We ran DFT-LDA on monoclinic Ni3CoSi4 [Pm, #6] (+1% biaxial strain in the (100) plane) and found that its DOS within ~0.2 eV of EF is 0.270 states/eV per atom.